DFT results

Crystal, Symmetry, Functional, Result
monoclinic Ca2LaSbO6, No. 14, DFT-r2SCAN, quadrupole coupling size (La) 71.1 MHz; highest NQR line (La) 14.2 MHz; field gradient Vzz (Sb) -2.75 ×10²¹ V/m²; field gradient's asymmetry (Sb) 0.79; quadrupole coupling size (Sb) 36.1 MHz; highest NQR line (Sb) 9.90 MHz
TlCdMoF6, P-31c, r2SCAN+U, quadrupole coupling size (Mo) 1.02 MHz; highest NQR line (Mo) 0.307 MHz; field gradient Vzz (F) -6.48 ×10²¹ V/m²; field gradient's asymmetry (F) 0.94
rhombohedral GdNiAl4Ge2 (gadolinium nickel aluminum germanide), No. 166, DFT-r2SCAN, quadrupole coupling size (Ni) 3.59 MHz; highest NQR line (Ni) 1.79 MHz; field gradient Vzz (Ge) -0.30 ×10²¹ V/m²; field gradient's asymmetry (Ge) 0.00; quadrupole coupling size (Ge) 1.43 MHz; highest NQR line (Ge) 0.238 MHz
tetragonal ZrPd5Sb (zirconium palladium antimonide), No. 123, DFT-r2SCAN, quadrupole coupling size (Sb) 37.0 MHz; highest NQR line (Sb) 11.1 MHz
tetragonal intermetallic LaAu6Al, No. 123, DFT-r2SCAN, quadrupole coupling size (Al) 0.498 MHz; highest NQR line (Al) 0.149 MHz
tetragonal intermetallic La2Ir4ZnGa3, No. 115, DFT-r2SCAN, quadrupole coupling size (Zn) 1.24 MHz; highest NQR line (Zn) 0.372 MHz
orthorhombic GdNi2SiH, No. 63, DFT-r2SCAN, quadrupole coupling size (Ni) 4.69 MHz; highest NQR line (Ni) 2.46 MHz; field gradient Vzz (Si) -1.02 ×10²¹ V/m²; field gradient's asymmetry (Si) 0.95; field gradient Vzz (H) 0.49 ×10²¹ V/m²; field gradient's asymmetry (H) 0.09
CaZn4Al2, I4/mmm, DFT-r2SCAN, quadrupole coupling size (Zn) 3.67 MHz; highest NQR line (Zn) 1.08 MHz; field gradient Vzz (Al) -1.35 ×10²¹ V/m²; field gradient's asymmetry (Al) 0.00; quadrupole coupling size (Al) 4.77 MHz; highest NQR line (Al) 1.43 MHz